With PBEsol on r2SCAN geometries, we obtain for Mg_{Al} in Al3Ni2 (space group P-3m1) (lowest-energy inequivalent site) (remark: not checked against measurements) a solution energy (against bulk Mg and bulk Al) of 1.09 eV.
Calculations on P_{i} in NTa (space group P-62m) (P at its most stable position, relative to P2 gas) with RPBE on rescaled r2SCAN geometries (remark: not checked against measurements; the small cell strains the interstitial, raising its energy) yield a solution energy (without zero-point energy) of 3.84 eV and a solution energy (with zero-point energy from r2SCAN) of 3.91 eV.